Simulation summary

Calculations on the point defect Pt_i in beta-trisilicon tetranitride (q = -1, S = 1/2, approximately C_3h symmetry) with DD-PBE0 on HSE06 geometries (remark: this charge is never the stable one) yield a total net spin on nitrogen atoms of 0.50 electrons, a total net spin on platinum atoms of 0.37 electrons and a total net spin on silicon atoms of 0.13 electrons.